Simulation summary

monoclinic hafnia, pair made of Si incorporated on the Hf sublattice and H at an interstitial site, total magnetic moment 0 μB for q = +1 and 1 μB for q = 0 by HSE06 hybrid DFT (remark: one charge is never the lowest (negative U); one vibration describes it poorly; from an extrapolated curve; such barriers missed their lab check, and real ones can be far lower) → classical capture barrier from the configuration-coordinate curves (electron capture at charge +1) 0.27 eV, Marcus capture barrier (electron capture at charge +1) 0.21 eV
interstitial H in amorphous In-Ga-Zn oxide (In:Ga:Zn = 2:2:1), 168-atom sample no. 2, Fermi level at the conduction band minimum, against ½H2 by HSE06 (relaxed in HSE06) (remark: a learned potential made the glass; not checked against measurements) → formation energy at the most stable site (charge -1, counting only the hydride at -1) 0.16 eV
an antiparallel bilayer of GaSe-type InTe in AbbA CbbC stacking, sites lettered from the bottom, anions in capitals by HSE06 on r²SCAN+rVV10 geometries (remark: not checked against measurements) → calculated band gap 1.71 eV
bare Pd(111) substrate, ordered monolayer of the amine C8H19N (R-NH2 → RNH2*, R = octyl) by optB88-vdW on rev-vdW-DF2 geometries (remark: this kind of calculation missed its lab check; r2SCAN+rVV10's magnetism here may be an artefact) → packing density with the lowest energy per molecule (out of 3.81, 4.36 and 5.09) 3.81 molecules/nm²
beta-gallium(III) oxide, pair made of Ti incorporated on the Ga sublattice and H at an interstitial site, gallium site having 6 oxygen neighbours, mean distance 2.00 Å, excess of spin-up over spin-down worth 0 μB at charge +2 and 1 μB at charge +1, charge +1 relaxed to a metastable form by HSE06 hybrid DFT (remark: the pair isn't bound at some charges; the host also self-traps holes; such values missed their lab check) → emission width at 0 K (hole capture at charge +1) 0.58 eV
gaseous ScCl3(py), name: trichloro(pyridine)scandium by G0W0@ωB97X-D3(BJ)//ωB97X-D3(BJ) (remark: not checked against measurements) → binding energy of occupied level 1 (counted from the highest, with levels of like energy grouped) 10.9 eV, binding energy of occupied level 2 (counted from the highest, with levels of like energy grouped) 11.1 eV, binding energy of occupied level 3 (counted from the highest, with levels of like energy grouped) 11.3 eV, binding energy of occupied level 4 (counted from the highest, with levels of like energy grouped) 11.5 eV, binding energy of occupied level 5 (counted from the highest, with levels of like energy grouped) 11.9 eV, binding energy of occupied level 6 (counted from the highest, with levels of like energy grouped) 12.0 eV
perfect crystal of hcp Ru, (11-21) planes pulled apart along their normal at 0 K, in-plane lattice constrained, no shear, smallest repeat cell with slip ruled out, positive for tension by RPBE → normal stress (at 18% strain) 41.6 GPa, normal stress (at 21% strain) 41.6 GPa, normal stress (at 21.75% strain) 41.5 GPa, normal stress (at 22.5% strain) 41.2 GPa, normal stress (at 24% strain) 40.6 GPa, normal stress (at 27% strain) 38.9 GPa
Ga interstitial at the a-SiO2/a-InGaZnO4 interface, structural model 2, depth of 2.3 Å in amorphous SiO2 from interface 2, 4 O neighbor(s) in charge state +3, 1 O neighbor(s) in charge state +1 by r2SCAN meta-GGA (remark: one site in one model; one charge is only metastable; not converged with the cell's size; its depth differs with its charge; the same calculation in HSE06 missed its lab check) → transition level above valence band of amorphous InGaZnO4 (+3/+2) 1.86 eV